{"compound": "gas-phase ion-pair dissociation e⁻ + InHBr → InH⁺ + Br⁻ + e⁻", "method": "PBE0-D3(BJ)//ωB97X-D3(BJ)", "remark": "not checked against measurements", "reaction threshold energy from thermochemistry at 0 K [eV]": 6.97}
{"compound": "reaction SnH2(CH=CH2)(g) + e⁻ → SnH2(g) + C2H3⁻(g)", "method": "ωB97M-V//ωB97X-D3(BJ)", "remark": "not checked against measurements", "reaction threshold energy from thermochemistry at 0 K [eV]": 1.37}
{"compound": "Cl⁻ + CCl2CH⁺ (rearranged) ion-pair channel of gas-phase C2HCl3 under electron impact", "system": "parent molecule: trichloroethylene", "method": "ωB97M-V//ωB97X-D3(BJ)", "remark": "not checked against measurements", "reaction threshold energy from thermochemistry at 0 K [eV]": 8.81}
{"compound": "the gas-phase dissociative electron attachment e⁻ + Ru(CO)4(NH3) → Ru(CO)4⁻ + NH3", "method": "ωB97M-V//ωB97X-D3(BJ)", "remark": "not checked against measurements", "reaction threshold energy from thermochemistry at 0 K [eV]": -0.81}
{"compound": "gas-phase dissociative electron attachment e⁻ + MoMeCl4 → MoCl4⁻ + CH3", "method": "r2SCAN-D4//ωB97X-D3(BJ)", "remark": "not checked against measurements", "reaction threshold energy from thermochemistry at 0 K [eV]": -1.55}
{"compound": "the gas-phase dissociative ionization e⁻ + SiMe2 → SiMe + CH3⁺ + 2 e⁻", "method": "PBE0-D3(BJ)//ωB97X-D3(BJ)", "remark": "not checked against measurements", "reaction threshold energy from thermochemistry at 0 K [eV]": 13.05}
{"compound": "the gas-phase ion-pair formation e⁻ + GeCl2Br2 → GeCl2Br⁺ + Br⁻ + e⁻", "method": "CCSD(T)//ωB97X-D3(BJ)", "remark": "not checked against measurements", "reaction threshold energy from thermochemistry at 0 K [eV]": 8.21}
{"compound": "gas-phase dissociative ionization e⁻ + MgH(vinyl) → Mg(vinyl) + H⁺ + 2 e⁻", "method": "CCSD(T)//ωB97X-D3(BJ)", "remark": "not checked against measurements", "reaction threshold energy from thermochemistry at 0 K [eV]": 16.59}
{"compound": "gas-phase ion-pair formation e⁻ + TeCl(OiPr) → Te(OiPr)⁺ + Cl⁻ + e⁻", "method": "r2SCAN-D4//ωB97X-D3(BJ)", "remark": "not checked against measurements", "reaction threshold energy from thermochemistry at 0 K [eV]": 7.11}
{"compound": "capture of a free electron by vapor-phase Ru(PF3)4 with dissociation to Ru(PF3)3⁻ + PF3", "method": "PBE0-D3(BJ)//ωB97X-D3(BJ)", "remark": "not checked against measurements", "reaction threshold energy from thermochemistry at 0 K [eV]": -0.62}
{"compound": "dissociative attachment of a free electron to GeF(NH2) (gas phase, products Ge(NH2)⁻ and F)", "method": "PBE0-D3(BJ)//ωB97X-D3(BJ)", "remark": "not checked against measurements", "reaction threshold energy from thermochemistry at 0 K [eV]": 5.08}
{"compound": "gas-phase ion-pair formation e⁻ + Si(allyl)H3 → Si(allyl)H2⁺ + H⁻ + e⁻", "method": "B2GP-PLYP-D3(BJ)//ωB97X-D3(BJ)", "remark": "not checked against measurements", "reaction threshold energy from thermochemistry at 0 K [eV]": 9.81}
{"compound": "gas-phase dissociative ionization e⁻ + SiMeF3 → SiMeF2⁺ + F + 2 e⁻", "method": "ωB97M-V//ωB97X-D3(BJ)", "remark": "not checked against measurements", "reaction threshold energy from thermochemistry at 0 K [eV]": 14.60}
{"compound": "gas-phase dissociative ionization e⁻ + SiCl(NMe2)2 → Si(NMe2)2⁺ + Cl + 2 e⁻", "method": "r2SCAN-D4//ωB97X-D3(BJ)", "remark": "not checked against measurements", "reaction threshold energy from thermochemistry at 0 K [eV]": 10.40}
{"compound": "the gas-phase dissociative electron attachment e⁻ + Mo(allyl)(CO) → Mo(allyl)⁻ + CO", "method": "ωB97M-V//ωB97X-D3(BJ)", "remark": "not checked against measurements; a ground state's spin is unsure", "reaction threshold energy from thermochemistry at 0 K [eV]": 0.88}
{"compound": "e + TiCl(NH3) → Cl + Ti(NH3)+ + 2e (dissociative ionization, gas phase)", "method": "PBE0-D3(BJ)//ωB97X-D3(BJ)", "remark": "not checked against measurements; a ground state's spin is unsure", "reaction threshold energy from thermochemistry at 0 K [eV]": 10.12}
{"compound": "gas-phase dissociative ionization e⁻ + HfCp2F2 → HfCpF2 + Cp⁺ + 2 e⁻", "method": "PBE0-D3(BJ)//ωB97X-D3(BJ)", "remark": "not checked against measurements", "reaction threshold energy from thermochemistry at 0 K [eV]": 12.11}
{"compound": "gas-phase ion-pair formation e⁻ + AlMe(NCO) → AlMe⁺ + NCO⁻ + e⁻", "method": "r2SCAN-D4//ωB97X-D3(BJ)", "remark": "not checked against measurements", "reaction threshold energy from thermochemistry at 0 K [eV]": 8.20}
{"compound": "dissociative attachment of a free electron to MoH2Cl3 (gas phase, products MoHCl3⁻ and H)", "method": "r2SCAN-D4//ωB97X-D3(BJ)", "remark": "not checked against measurements", "reaction threshold energy from thermochemistry at 0 K [eV]": -0.39}
{"compound": "the gas-phase dissociative ionization e⁻ + RuCpMe(CO) → RuMe(CO) + Cp⁺ + 2 e⁻", "method": "PBE0-D3(BJ)//ωB97X-D3(BJ)", "remark": "not checked against measurements", "reaction threshold energy from thermochemistry at 0 K [eV]": 11.88}
{"compound": "the gas-phase dissociative ionization e⁻ + WF4 → WF3 + F⁺ + 2 e⁻", "method": "PBE0-D3(BJ)//ωB97X-D3(BJ)", "remark": "not checked against measurements; a ground state's spin is unsure", "reaction threshold energy from thermochemistry at 0 K [eV]": 22.63}
{"compound": "the gas-phase ion-pair formation e⁻ + AlCl(NEt2) → AlCl⁻ + NEt2⁺ (rearranged) + e⁻", "method": "r2SCAN-D4//ωB97X-D3(BJ)", "remark": "not checked against measurements", "reaction threshold energy from thermochemistry at 0 K [eV]": 6.92}
{"compound": "gas-phase dissociative ionization e⁻ + IrCp(CO)(NCMe) → Ir(CO)(NCMe)⁺ + Cp + 2 e⁻", "system": "NCMe: acetonitrile", "method": "B2GP-PLYP-D3(BJ)//ωB97X-D3(BJ)", "remark": "not checked against measurements", "reaction threshold energy from thermochemistry at 0 K [eV]": 10.78}
{"compound": "dissociative electron capture by gaseous ZrCl3I to give ZrCl2I + Cl⁻", "method": "CCSD(T)//ωB97X-D3(BJ)", "remark": "not checked against measurements", "reaction threshold energy from thermochemistry at 0 K [eV]": 1.36}
{"compound": "the gas-phase dissociative ionization e⁻ + Hnacnac → CH3NHC(CH2)CHC(CH3)NCH3⁺ (rearranged) + H + 2 e⁻", "system": "parent molecule: N,N'-dimethyl-2,4-pentanediimine (enamine)", "method": "r2SCAN-D4//ωB97X-D3(BJ)", "reaction threshold energy from thermochemistry at 0 K [eV]": 10.42}
{"compound": "the gas-phase dissociative ionization e⁻ + SeO2F → SeOF + O⁺ + 2 e⁻", "method": "PBE0-D3(BJ)//ωB97X-D3(BJ)", "remark": "not checked against measurements", "reaction threshold energy from thermochemistry at 0 K [eV]": 16.29}
{"compound": "gas-phase dissociative ionization e⁻ + ZrEt4 → ZrEt3 + C2H5⁺ + 2 e⁻", "method": "r2SCAN-D4//ωB97X-D3(BJ)", "remark": "not checked against measurements", "reaction threshold energy from thermochemistry at 0 K [eV]": 10.99}
{"compound": "dissociative electron capture by SiCl(NH2)2 in the gas phase giving SiCl(NH2) + NH2⁻", "method": "r2SCAN-D4//ωB97X-D3(BJ)", "remark": "not checked against measurements", "reaction threshold energy from thermochemistry at 0 K [eV]": 2.09}
{"compound": "gas-phase dissociative electron attachment e⁻ + ScMe2(OH) → ScMe2⁻ + OH", "method": "ωB97M-V//ωB97X-D3(BJ)", "remark": "not checked against measurements", "reaction threshold energy from thermochemistry at 0 K [eV]": 4.79}
{"compound": "the gas-phase dissociative electron attachment e⁻ + MoO2Et → MoO2 + C2H5⁻", "method": "B2GP-PLYP-D3(BJ)//ωB97X-D3(BJ)", "remark": "not checked against measurements", "reaction threshold energy from thermochemistry at 0 K [eV]": 3.47}
{"compound": "dissociative electron capture by gaseous SiCl2Br to give SiClBr + Cl⁻", "method": "r2SCAN-D4//ωB97X-D3(BJ)", "remark": "not checked against measurements", "reaction threshold energy from thermochemistry at 0 K [eV]": -0.43}
{"compound": "gas-phase ion-pair formation e⁻ + Ge(OH)(acac) → Ge(acac)⁺ + OH⁻ + e⁻", "system": "acac: acetylacetonato", "method": "B2GP-PLYP-D3(BJ)//ωB97X-D3(BJ)", "remark": "not checked against measurements", "reaction threshold energy from thermochemistry at 0 K [eV]": 8.09}